[r2SCAN meta-GGA] Sc₂Fe₄SiGeC₂ [Amm2]: mean Ge–neighbor distance (6 nearest neighbors) = 2.339 Å
[GGA-PBEsol] HfSnGeSiO8 [Imm2]: mean Ge–neighbor distance (6 nearest neighbors) = 1.930 Å